Calculated properties

Formula; Space group; Theory; Energy of formation [eV per atom]
tetragonal perovskite barium zirconium sulfide; -; r2SCAN+rVV10; -2.16
Nb2CH; P3m1; r2SCAN meta-GGA; -0.56